r²SCAN run on Cl substituting for Ni at the Σ9 (221)[1-10] symmetric tilt grain boundary in CsCl-type NiAl, 1.35 solute atoms per nm² (remark: not checked against measurements; a lower structure may exist) finished: most-stable-site segregation energy, bulk NiAl same-site reference, negative when bound = -1.26 eV